Relaxed structures from a DFT study of O3 adsorbed on hydroxylated tetragonal SrTiO3(001), SrO-ended, with 3.3 OH that bridge two Sr and 3.3 lattice OH per nm²

They can include metastable forms and reference structures, such as a clean host or a free molecule. Learned potentials proposed many of the starting structures, and made any amorphous part.

A slab (H16O67Sr24Ti16), relaxed in r2SCAN+rVV10 with the first 52 atoms held:
123
Lattice="11.0046 0 0 0 11.0046 0 0 0 30" pbc="T T F"
H 7.202 3.811 5.001
H 1.052 4.454 5.002
H 1.699 9.312 5
H 6.559 9.95 5.001
O 7.132 3.881 5.954
O 1.125 4.382 5.954
O 1.627 9.383 5.953
O 6.628 9.88 5.954
H 8.071 2.937 6.75
H 2.567 8.441 6.75
H 5.689 10.823 6.749
H 0.185 5.322 6.752
O 5.189 0.32 7.47
O 8.568 2.433 7.471
O 10.689 5.822 7.472
O 3.065 7.939 7.47
Sr 2.659 0.046 7.571
O 10.838 0.168 7.592
O 2.918 2.586 7.591
Sr 0.096 2.71 7.569
Sr 5.461 2.849 7.569
Sr 2.797 5.41 7.571
Sr 8.16 5.549 7.572
O 5.336 5.67 7.591
O 8.421 8.091 7.593
Sr 5.598 8.211 7.57
Sr 10.963 8.352 7.569
Sr 8.299 10.91 7.571
O 6.912 4.096 9.231
O 1.341 4.164 9.23
O 1.41 9.598 9.231
O 6.843 9.667 9.232
Ti 10.989 0.018 9.427
O 6.875 1.38 9.446
Ti 2.769 2.735 9.428
O 9.629 4.127 9.438
Ti 5.487 5.519 9.428
O 1.373 6.882 9.445
Ti 8.273 8.237 9.431
O 4.128 9.629 9.438
Ti 5.491 0.014 9.511
O 1.373 1.379 9.488
Ti 8.268 2.739 9.513
O 4.128 4.127 9.488
Ti 10.993 5.516 9.513
O 6.875 6.882 9.488
Ti 2.765 8.243 9.513
O 9.63 9.63 9.49
O 4.135 1.363 9.721
O 9.615 1.387 9.721
O 4.112 6.889 9.72
O 9.636 6.866 9.723
Sr 2.699 0.035 11.433
Sr 0.05 2.721 11.433
Sr 5.472 2.8 11.432
O 2.594 2.917 11.424
O 8.11 2.903 11.426
O 5.665 5.347 11.425
O 0.133 5.352 11.425
Sr 2.781 5.455 11.434
Sr 8.208 5.507 11.436
Sr 5.521 8.219 11.432
Sr 10.997 8.302 11.443
O 2.616 8.419 11.429
O 0.146 10.835 11.431
O 5.65 10.842 11.432
Sr 8.291 10.987 11.442
O 8.091 8.436 11.457
O 4.13 1.362 13.139
O 9.62 1.387 13.134
O 4.112 6.885 13.14
O 9.617 6.877 13.137
O 1.376 1.386 13.349
Ti 5.503 0.014 13.359
Ti 10.992 0.023 13.442
O 6.869 1.39 13.39
Ti 2.775 2.732 13.421
Ti 8.271 2.733 13.363
O 4.132 4.126 13.358
O 9.63 4.127 13.426
Ti 5.485 5.518 13.426
Ti 10.997 5.52 13.359
O 1.37 6.883 13.375
O 6.87 6.893 13.352
Ti 2.755 8.242 13.365
Ti 8.274 8.24 13.365
O 4.135 9.623 13.446
O 9.626 9.621 13.424
O 6.921 4.101 13.626
O 1.339 4.173 13.62
O 1.414 9.599 13.633
O 6.859 9.675 13.642
Sr 2.677 0.071 15.284
O 10.877 0.206 15.261
O 2.914 2.609 15.262
Sr 0.096 2.716 15.296
Sr 5.466 2.858 15.293
Sr 2.794 5.388 15.299
Sr 8.152 5.55 15.321
O 5.343 5.659 15.264
O 8.299 8.068 15.291
Sr 5.575 8.191 15.281
O 5.212 0.347 15.382
O 8.561 2.413 15.384
O 10.701 5.838 15.36
O 3.033 7.897 15.382
Sr 10.962 8.402 15.399
Sr 8.316 10.864 15.391
H 8.068 2.917 16.111
H 0.181 5.338 16.096
H 2.602 8.433 16.126
H 5.66 10.813 16.114
O 7.135 3.852 16.905
O 1.099 4.397 16.903
O 1.757 9.441 16.895
O 6.511 9.829 16.917
O 9.117 7.555 17.298
O 9.629 9.647 17.477
H 1.629 9.434 17.845
H 7.215 3.808 17.858
H 1.008 4.483 17.853
O 8.872 8.651 17.906
H 6.484 9.918 17.871

A slab (H16O67Sr24Ti16), relaxed in r2SCAN+rVV10 with the first 52 atoms held:
123
Lattice="11.0046 0 0 0 11.0046 0 0 0 30" pbc="T T F"
H 7.202 3.811 5.001
H 1.052 4.454 5.002
H 1.699 9.312 5
H 6.559 9.95 5.001
O 7.132 3.881 5.954
O 1.125 4.382 5.954
O 1.627 9.383 5.953
O 6.628 9.88 5.954
H 8.071 2.937 6.75
H 2.567 8.441 6.75
H 5.689 10.823 6.749
H 0.185 5.322 6.752
O 5.189 0.32 7.47
O 8.568 2.433 7.471
O 10.689 5.822 7.472
O 3.065 7.939 7.47
Sr 2.659 0.046 7.571
O 10.838 0.168 7.592
O 2.918 2.586 7.591
Sr 0.096 2.71 7.569
Sr 5.461 2.849 7.569
Sr 2.797 5.41 7.571
Sr 8.16 5.549 7.572
O 5.336 5.67 7.591
O 8.421 8.091 7.593
Sr 5.598 8.211 7.57
Sr 10.963 8.352 7.569
Sr 8.299 10.91 7.571
O 6.912 4.096 9.231
O 1.341 4.164 9.23
O 1.41 9.598 9.231
O 6.843 9.667 9.232
Ti 10.989 0.018 9.427
O 6.875 1.38 9.446
Ti 2.769 2.735 9.428
O 9.629 4.127 9.438
Ti 5.487 5.519 9.428
O 1.373 6.882 9.445
Ti 8.273 8.237 9.431
O 4.128 9.629 9.438
Ti 5.491 0.014 9.511
O 1.373 1.379 9.488
Ti 8.268 2.739 9.513
O 4.128 4.127 9.488
Ti 10.993 5.516 9.513
O 6.875 6.882 9.488
Ti 2.765 8.243 9.513
O 9.63 9.63 9.49
O 4.135 1.363 9.721
O 9.615 1.387 9.721
O 4.112 6.889 9.72
O 9.636 6.866 9.723
Sr 2.725 0.038 11.431
Sr 0.042 2.743 11.44
Sr 5.47 2.804 11.437
O 2.583 2.905 11.434
O 8.112 2.906 11.424
O 5.659 5.343 11.428
O 0.149 5.353 11.429
Sr 2.783 5.459 11.433
Sr 8.204 5.54 11.434
Sr 5.554 8.222 11.433
Sr 10.97 8.28 11.438
O 2.605 8.411 11.428
O 8.103 8.419 11.431
O 0.168 10.834 11.444
O 5.639 10.849 11.427
Sr 8.262 10.959 11.433
O 4.137 1.371 13.145
O 9.627 1.377 13.133
O 4.128 6.896 13.138
O 9.645 6.874 13.138
Ti 5.491 0.024 13.356
Ti 10.978 0.015 13.371
O 1.376 1.359 13.373
O 6.882 1.37 13.391
Ti 2.756 2.751 13.44
Ti 8.266 2.753 13.355
O 4.114 4.133 13.368
O 9.617 4.138 13.414
Ti 5.478 5.528 13.427
Ti 10.989 5.524 13.367
O 1.392 6.857 13.403
O 6.885 6.87 13.367
Ti 2.755 8.247 13.355
Ti 8.266 8.238 13.445
O 4.118 9.637 13.436
O 9.628 9.639 13.394
O 1.323 4.144 13.644
O 6.905 4.083 13.621
O 1.398 9.575 13.624
O 6.837 9.657 13.626
Sr 2.676 0.056 15.272
O 10.92 0.177 15.264
O 2.91 2.586 15.273
Sr 5.455 2.863 15.301
Sr 2.788 5.411 15.3
Sr 8.156 5.546 15.297
O 5.341 5.657 15.268
O 8.412 8.079 15.27
Sr 5.586 8.202 15.29
Sr 8.276 10.931 15.312
O 5.213 0.343 15.385
O 8.554 2.446 15.358
Sr 0.097 2.68 15.393
O 10.687 5.847 15.389
O 3.055 7.922 15.382
Sr 10.949 8.4 15.361
H 8.064 2.941 16.097
H 0.181 5.351 16.117
H 2.595 8.451 16.112
H 5.678 10.823 16.118
O 7.146 3.864 16.906
O 1.137 4.436 16.906
O 1.723 9.423 16.912
O 6.57 9.852 16.89
O 9.891 10.446 17.314
H 6.61 9.915 17.845
O 10.63 1.407 17.889
H 7.265 3.752 17.85
H 1.063 4.402 17.861
H 1.778 9.354 17.866
O 10.707 0.124 18.032

A slab (H16O67Sr24Ti16), relaxed in r2SCAN+rVV10 with the first 52 atoms held:
123
Lattice="11.0046 0 0 0 11.0046 0 0 0 30" pbc="T T F"
H 7.202 3.811 5.001
H 1.052 4.454 5.002
H 1.699 9.312 5
H 6.559 9.95 5.001
O 7.132 3.881 5.954
O 1.125 4.382 5.954
O 1.627 9.383 5.953
O 6.628 9.88 5.954
H 8.071 2.937 6.75
H 2.567 8.441 6.75
H 5.689 10.823 6.749
H 0.185 5.322 6.752
O 5.189 0.32 7.47
O 8.568 2.433 7.471
O 10.689 5.822 7.472
O 3.065 7.939 7.47
Sr 2.659 0.046 7.571
O 10.838 0.168 7.592
O 2.918 2.586 7.591
Sr 0.096 2.71 7.569
Sr 5.461 2.849 7.569
Sr 2.797 5.41 7.571
Sr 8.16 5.549 7.572
O 5.336 5.67 7.591
O 8.421 8.091 7.593
Sr 5.598 8.211 7.57
Sr 10.963 8.352 7.569
Sr 8.299 10.91 7.571
O 6.912 4.096 9.231
O 1.341 4.164 9.23
O 1.41 9.598 9.231
O 6.843 9.667 9.232
Ti 10.989 0.018 9.427
O 6.875 1.38 9.446
Ti 2.769 2.735 9.428
O 9.629 4.127 9.438
Ti 5.487 5.519 9.428
O 1.373 6.882 9.445
Ti 8.273 8.237 9.431
O 4.128 9.629 9.438
Ti 5.491 0.014 9.511
O 1.373 1.379 9.488
Ti 8.268 2.739 9.513
O 4.128 4.127 9.488
Ti 10.993 5.516 9.513
O 6.875 6.882 9.488
Ti 2.765 8.243 9.513
O 9.63 9.63 9.49
O 4.135 1.363 9.721
O 9.615 1.387 9.721
O 4.112 6.889 9.72
O 9.636 6.866 9.723
Sr 2.76 0.042 11.433
Sr 0.045 2.751 11.445
Sr 5.473 2.808 11.434
O 2.568 2.888 11.43
O 8.098 2.867 11.42
O 0.19 5.401 11.433
O 5.651 5.362 11.423
Sr 2.794 5.455 11.449
Sr 8.19 5.526 11.447
Sr 5.561 8.217 11.438
Sr 10.969 8.232 11.422
O 2.551 8.394 11.441
O 8.121 8.423 11.439
O 5.671 10.88 11.414
Sr 8.248 10.961 11.444
O 0.172 10.826 11.457
O 4.168 1.414 13.155
O 9.67 1.393 13.176
O 9.698 6.915 13.168
O 4.144 6.953 13.162
O 4.098 4.173 13.321
O 9.587 4.16 13.278
O 6.903 6.846 13.345
O 4.091 9.71 13.283
Ti 0.014 10.956 13.284
Ti 5.466 10.99 13.347
O 6.921 1.349 13.408
Ti 8.257 2.689 13.36
Ti 10.954 5.427 13.374
Ti 5.46 5.505 13.437
Ti 2.757 8.228 13.385
Ti 8.261 8.207 13.448
O 1.38 1.331 13.464
Ti 2.764 2.739 13.453
O 9.594 9.689 13.455
O 1.311 4.135 13.623
O 6.883 4.066 13.622
O 1.446 6.864 13.586
O 6.81 9.637 13.63
O 1.312 9.602 13.663
Sr 2.703 0.012 15.328
O 2.967 2.701 15.258
Sr 5.437 2.837 15.293
Sr 8.084 5.476 15.329
O 5.322 5.673 15.275
O 8.35 8.023 15.277
Sr 10.91 8.07 15.289
Sr 5.633 8.192 15.328
O 5.215 0.31 15.367
O 10.778 0.27 15.438
O 8.594 2.482 15.368
Sr 2.733 5.419 15.441
O 10.578 5.579 15.361
O 3.171 8.425 15.355
Sr 8.243 10.88 15.354
Sr 0.163 2.719 15.471
H 8.06 2.923 16.106
H 0.147 5.22 16.135
H 2.565 8.032 16.095
H 5.666 10.803 16.119
O 10.646 10.291 16.383
O 7.079 3.795 16.923
O 1.625 7.248 16.886
O 6.565 9.874 16.932
O 1.056 4.346 16.973
O 1.315 1.029 17.122
O 1.142 10.805 17.496
H 1.683 7.445 17.822
H 7.164 3.717 17.874
H 1.043 4.673 17.872
H 6.526 9.949 17.887

A slab (H16O67Sr24Ti16), relaxed in r2SCAN+rVV10 with the first 52 atoms held:
123
Lattice="11.0046 0 0 0 11.0046 0 0 0 30" pbc="T T F"
H 7.202 3.811 5.001
H 1.052 4.454 5.002
H 1.699 9.312 5
H 6.559 9.95 5.001
O 7.132 3.881 5.954
O 1.125 4.382 5.954
O 1.627 9.383 5.953
O 6.628 9.88 5.954
H 8.071 2.937 6.75
H 2.567 8.441 6.75
H 5.689 10.823 6.749
H 0.185 5.322 6.752
O 5.189 0.32 7.47
O 8.568 2.433 7.471
O 10.689 5.822 7.472
O 3.065 7.939 7.47
Sr 2.659 0.046 7.571
O 10.838 0.168 7.592
O 2.918 2.586 7.591
Sr 0.096 2.71 7.569
Sr 5.461 2.849 7.569
Sr 2.797 5.41 7.571
Sr 8.16 5.549 7.572
O 5.336 5.67 7.591
O 8.421 8.091 7.593
Sr 5.598 8.211 7.57
Sr 10.963 8.352 7.569
Sr 8.299 10.91 7.571
O 6.912 4.096 9.231
O 1.341 4.164 9.23
O 1.41 9.598 9.231
O 6.843 9.667 9.232
Ti 10.989 0.018 9.427
O 6.875 1.38 9.446
Ti 2.769 2.735 9.428
O 9.629 4.127 9.438
Ti 5.487 5.519 9.428
O 1.373 6.882 9.445
Ti 8.273 8.237 9.431
O 4.128 9.629 9.438
Ti 5.491 0.014 9.511
O 1.373 1.379 9.488
Ti 8.268 2.739 9.513
O 4.128 4.127 9.488
Ti 10.993 5.516 9.513
O 6.875 6.882 9.488
Ti 2.765 8.243 9.513
O 9.63 9.63 9.49
O 4.135 1.363 9.721
O 9.615 1.387 9.721
O 4.112 6.889 9.72
O 9.636 6.866 9.723
Sr 2.741 0.04 11.436
Sr 0.043 2.743 11.446
Sr 5.47 2.809 11.433
O 2.572 2.9 11.435
O 8.104 2.866 11.43
O 0.194 5.394 11.436
O 5.652 5.357 11.436
Sr 2.793 5.462 11.445
Sr 8.191 5.533 11.444
Sr 5.554 8.221 11.431
Sr 10.974 8.261 11.421
O 2.572 8.372 11.431
O 8.089 8.403 11.427
O 0.162 10.861 11.446
O 5.674 10.882 11.413
Sr 8.257 10.96 11.435
O 9.696 6.915 13.149
O 4.167 1.411 13.152
O 9.676 1.386 13.216
O 4.153 6.95 13.166
O 4.097 4.168 13.35
O 9.585 4.161 13.294
O 4.104 9.7 13.29
O 9.587 9.665 13.337
Ti 5.479 10.997 13.344
Ti 10.996 10.983 13.316
O 1.393 1.333 13.433
O 6.923 1.351 13.413
Ti 8.239 2.716 13.369
Ti 2.769 2.751 13.447
Ti 10.951 5.436 13.384
O 6.908 6.841 13.376
Ti 2.752 8.237 13.368
Ti 8.271 8.211 13.425
Ti 5.447 5.529 13.457
O 1.348 9.589 13.548
O 1.303 4.131 13.649
O 1.453 6.867 13.592
O 6.819 9.643 13.624
O 6.889 4.06 13.654
Sr 2.692 0.024 15.259
O 2.944 2.644 15.267
Sr 5.429 2.832 15.308
Sr 8.097 5.508 15.335
O 5.302 5.689 15.291
O 10.577 5.667 15.348
O 8.403 8.084 15.266
Sr 5.628 8.229 15.318
Sr 10.93 8.187 15.267
Sr 8.329 10.867 15.309
O 5.199 0.302 15.363
O 8.616 2.452 15.372
Sr 0.174 2.566 15.435
Sr 2.679 5.417 15.45
O 3.15 8.462 15.369
O 10.935 10.844 15.36
H 8.088 2.908 16.103
H 0.093 5.226 16.105
H 2.571 8.061 16.11
H 5.7 10.819 16.098
O 7.097 3.808 16.911
O 0.984 4.285 16.927
O 1.569 7.3 16.896
O 6.634 9.907 16.907
O 10.417 0.669 17.179
O 1.542 1.006 17.456
O 0.46 0.329 17.85
H 7.191 3.718 17.861
H 0.942 4.481 17.863
H 1.636 7.311 17.852
H 6.574 10.015 17.858

A slab (H16O67Sr24Ti16), relaxed in r2SCAN+rVV10 with the first 52 atoms held:
123
Lattice="11.0046 0 0 0 11.0046 0 0 0 30" pbc="T T F"
H 7.202 3.811 5.001
H 1.052 4.454 5.002
H 1.699 9.312 5
H 6.559 9.95 5.001
O 7.132 3.881 5.954
O 1.125 4.382 5.954
O 1.627 9.383 5.953
O 6.628 9.88 5.954
H 8.071 2.937 6.75
H 2.567 8.441 6.75
H 5.689 10.823 6.749
H 0.185 5.322 6.752
O 5.189 0.32 7.47
O 8.568 2.433 7.471
O 10.689 5.822 7.472
O 3.065 7.939 7.47
Sr 2.659 0.046 7.571
O 10.838 0.168 7.592
O 2.918 2.586 7.591
Sr 0.096 2.71 7.569
Sr 5.461 2.849 7.569
Sr 2.797 5.41 7.571
Sr 8.16 5.549 7.572
O 5.336 5.67 7.591
O 8.421 8.091 7.593
Sr 5.598 8.211 7.57
Sr 10.963 8.352 7.569
Sr 8.299 10.91 7.571
O 6.912 4.096 9.231
O 1.341 4.164 9.23
O 1.41 9.598 9.231
O 6.843 9.667 9.232
Ti 10.989 0.018 9.427
O 6.875 1.38 9.446
Ti 2.769 2.735 9.428
O 9.629 4.127 9.438
Ti 5.487 5.519 9.428
O 1.373 6.882 9.445
Ti 8.273 8.237 9.431
O 4.128 9.629 9.438
Ti 5.491 0.014 9.511
O 1.373 1.379 9.488
Ti 8.268 2.739 9.513
O 4.128 4.127 9.488
Ti 10.993 5.516 9.513
O 6.875 6.882 9.488
Ti 2.765 8.243 9.513
O 9.63 9.63 9.49
O 4.135 1.363 9.721
O 9.615 1.387 9.721
O 4.112 6.889 9.72
O 9.636 6.866 9.723
Sr 2.734 0.03 11.432
Sr 0.031 2.753 11.436
Sr 5.478 2.798 11.436
O 2.574 2.899 11.435
O 8.116 2.909 11.418
O 5.657 5.337 11.422
O 0.148 5.357 11.426
Sr 2.78 5.466 11.435
Sr 8.206 5.538 11.437
Sr 5.552 8.227 11.433
Sr 10.972 8.273 11.44
O 2.609 8.411 11.428
O 8.117 8.434 11.437
O 0.167 10.826 11.447
O 5.636 10.846 11.428
Sr 8.252 10.963 11.438
O 4.133 1.372 13.144
O 9.625 1.374 13.119
O 4.128 6.889 13.133
O 9.645 6.879 13.14
O 6.878 6.876 13.345
Ti 5.5 0.022 13.369
Ti 10.964 0.015 13.36
O 1.376 1.363 13.352
O 6.874 1.385 13.369
Ti 8.26 2.746 13.355
Ti 2.772 2.756 13.44
O 4.117 4.129 13.363
O 9.625 4.136 13.406
Ti 5.48 5.536 13.416
Ti 10.987 5.526 13.365
O 1.393 6.855 13.396
Ti 2.749 8.252 13.363
O 4.126 9.634 13.442
Ti 8.261 8.237 13.459
O 9.637 9.649 13.46
O 6.91 4.09 13.61
O 1.328 4.151 13.639
O 1.401 9.572 13.622
O 6.847 9.671 13.641
O 0.026 0.273 15.248
Sr 2.677 0.054 15.283
O 8.547 2.455 15.34
O 2.896 2.588 15.27
Sr 5.46 2.873 15.3
Sr 2.795 5.417 15.292
Sr 8.149 5.535 15.302
O 5.348 5.647 15.261
O 8.374 8.039 15.268
Sr 5.58 8.193 15.293
O 5.224 0.366 15.38
Sr 0.089 2.734 15.379
O 10.685 5.832 15.389
O 3.05 7.912 15.375
Sr 10.955 8.39 15.395
Sr 8.295 10.906 15.423
H 8.057 2.937 16.091
H 0.194 5.354 16.12
H 2.605 8.443 16.122
H 5.657 10.831 16.124
O 7.15 3.848 16.91
O 1.151 4.449 16.92
O 1.761 9.418 16.897
O 6.495 9.833 16.895
O 9.717 9.734 17.325
O 9.788 0.901 17.561
H 6.602 9.867 17.847
H 7.272 3.72 17.852
H 1.074 4.492 17.875
H 1.698 9.38 17.852
O 10.224 10.759 17.993

A slab (H16O64Sr24Ti16), relaxed in r2SCAN+rVV10 with the first 52 atoms held:
120
Lattice="11.0046 0 0 0 11.0046 0 0 0 30" pbc="T T F"
H 7.202 3.811 5.001
H 1.052 4.454 5.002
H 1.699 9.312 5
H 6.559 9.95 5.001
O 7.132 3.881 5.954
O 1.125 4.382 5.954
O 1.627 9.383 5.953
O 6.628 9.88 5.954
H 8.071 2.937 6.75
H 2.567 8.441 6.75
H 5.689 10.823 6.749
H 0.185 5.322 6.752
O 5.189 0.32 7.47
O 8.568 2.433 7.471
O 10.689 5.822 7.472
O 3.065 7.939 7.47
Sr 2.659 0.046 7.571
O 10.838 0.168 7.592
O 2.918 2.586 7.591
Sr 0.096 2.71 7.569
Sr 5.461 2.849 7.569
Sr 2.797 5.41 7.571
Sr 8.16 5.549 7.572
O 5.336 5.67 7.591
O 8.421 8.091 7.593
Sr 5.598 8.211 7.57
Sr 10.963 8.352 7.569
Sr 8.299 10.91 7.571
O 6.912 4.096 9.231
O 1.341 4.164 9.23
O 1.41 9.598 9.231
O 6.843 9.667 9.232
Ti 10.989 0.018 9.427
O 6.875 1.38 9.446
Ti 2.769 2.735 9.428
O 9.629 4.127 9.438
Ti 5.487 5.519 9.428
O 1.373 6.882 9.445
Ti 8.273 8.237 9.431
O 4.128 9.629 9.438
Ti 5.491 0.014 9.511
O 1.373 1.379 9.488
Ti 8.268 2.739 9.513
O 4.128 4.127 9.488
Ti 10.993 5.516 9.513
O 6.875 6.882 9.488
Ti 2.765 8.243 9.513
O 9.63 9.63 9.49
O 4.135 1.363 9.721
O 9.615 1.387 9.721
O 4.112 6.889 9.72
O 9.636 6.866 9.723
Sr 2.694 0.034 11.425
Sr 0.049 2.701 11.441
Sr 5.461 2.81 11.43
O 2.59 2.915 11.434
O 8.094 2.882 11.433
O 0.19 5.386 11.442
O 5.644 5.358 11.44
Sr 2.8 5.463 11.442
Sr 8.188 5.537 11.443
Sr 5.556 8.216 11.43
Sr 10.97 8.306 11.419
O 2.579 8.358 11.428
O 8.096 8.402 11.435
O 0.131 10.87 11.432
O 5.685 10.877 11.416
Sr 8.303 10.956 11.436
O 4.156 1.395 13.159
O 9.647 1.403 13.216
O 4.151 6.948 13.169
O 9.702 6.916 13.153
O 9.594 4.154 13.329
O 4.105 9.694 13.299
Ti 5.491 10.999 13.32
O 1.394 1.353 13.372
O 6.905 1.361 13.414
Ti 8.238 2.719 13.352
Ti 2.759 2.752 13.437
O 4.097 4.16 13.376
Ti 10.957 5.456 13.36
O 6.907 6.846 13.382
Ti 2.752 8.235 13.355
Ti 8.268 8.215 13.435
O 9.586 9.664 13.374
Ti 10.996 10.976 13.435
Ti 5.449 5.527 13.467
O 1.359 9.576 13.52
O 1.311 4.137 13.645
O 1.451 6.861 13.604
O 6.824 9.644 13.629
O 6.882 4.074 13.654
Sr 2.726 0.024 15.143
O 10.951 0.041 15.326
Sr 0.085 2.626 15.304
O 2.913 2.596 15.275
Sr 5.427 2.823 15.29
Sr 8.096 5.509 15.335
O 5.293 5.703 15.298
O 8.408 8.072 15.276
Sr 5.622 8.238 15.316
Sr 10.94 8.192 15.265
Sr 8.325 10.895 15.284
O 5.203 0.295 15.371
O 8.571 2.454 15.398
O 10.582 5.668 15.357
O 3.14 8.477 15.385
Sr 2.666 5.391 15.455
H 8.048 2.919 16.124
H 0.087 5.208 16.094
H 2.575 8.058 16.113
H 5.71 10.822 16.102
O 7.06 3.829 16.927
O 0.974 4.181 16.944
O 1.553 7.264 16.915
O 6.668 9.915 16.921
H 0.879 4.503 17.841
H 7.138 3.758 17.88
H 1.633 7.273 17.87
H 6.589 10.007 17.871
